Calculated properties

compound	symmetry	functional	remark	ΔH_mix relative to CaNi4O8 (R-3m) and CaNi4S8 (R-3m) [meV/atom]
monoclinic CaNi4S4O4	C2/m	LDA	doubtful: it includes the strain energy of another functional's geometry	29.09